Computed values

With r2SCAN, for the best-conducting or the mean polarisation, we obtain for LiMgZnNb3N6 in C2, #5 an energy of the first plasmon for the polarisation of highest conductivity or averaged over polarisations of 1.44 eV.
With r2SCAN, for the best-conducting or the mean polarisation, we obtain for Mg4ZnTi15N20 in P4/m, #83 an energy of the first plasmon for the polarisation of highest conductivity or averaged over polarisations of 1.83 eV.
Calculations on Ca2Al3Si5 in Pm with r2SCAN, for the best-conducting or the mean polarisation (remark: above a zero of ε1 at 1.27 eV that is too damped to count) yield an energy of the first plasmon for the polarisation of highest conductivity or averaged over polarisations of 14.87 eV.
With r2SCAN, for the best-conducting or the mean polarisation, we obtain for Hg2In3 in R-3m, #166 an energy of the first plasmon for the polarisation of highest conductivity or averaged over polarisations of 9.87 eV.
With r2SCAN, for the best-conducting or the mean polarisation, we obtain for Ba2TaO4 in I4/mmm an energy of the first plasmon for the polarisation of highest conductivity or averaged over polarisations of 1.94 eV.
Calculations on La2Ge3Te5Se5 in Pmn2_1, #31 (wavelength: 633, thickness: 10) with r2SCAN, for the best-conducting or the mean polarisation (remark: above a zero of ε1 at 2.16 eV that is too damped to count) yield an energy of the first plasmon for the polarisation of highest conductivity or averaged over polarisations of 16.50 eV.
With r2SCAN, for the best-conducting or the mean polarisation, we obtain for vanadium dioxide(B) (remark: above a zero of ε1 at 1.02 eV that is too damped to count) an energy of the first plasmon for the polarisation of highest conductivity or averaged over polarisations of 10.94 eV.
Calculations on Mg2HfZr3N6 in P3m1, #156 with r2SCAN, for the best-conducting or the mean polarisation (remark: above a zero of ε1 at 1.29 eV that is too damped to count) yield an energy of the first plasmon for the polarisation of highest conductivity or averaged over polarisations of 15.05 eV.
Calculations on Ca6Ti3Ta5N14 in R-3m, #166 with r2SCAN, for the best-conducting or the mean polarisation yield an energy of the first plasmon for the polarisation of highest conductivity or averaged over polarisations of 1.95 eV.
Calculations on Cu5CoGa2S8 in I-4m2 (wavelength: 555, thickness: 200) with r2SCAN, for the best-conducting or the mean polarisation (remark: above a zero of ε1 at 1.51 eV that is too damped to count) yield an energy of the first plasmon for the polarisation of highest conductivity or averaged over polarisations of 18.90 eV.
With r2SCAN, for the best-conducting or the mean polarisation, we obtain for Fe2Al3Si in Fd-3m, #227 an energy of the first plasmon for the polarisation of highest conductivity or averaged over polarisations of 20.16 eV.
Calculations on Hg2TeF5 in P4_12_12, #92 with r2SCAN, for the best-conducting or the mean polarisation yield an energy of the first plasmon for the polarisation of highest conductivity or averaged over polarisations of 2.24 eV.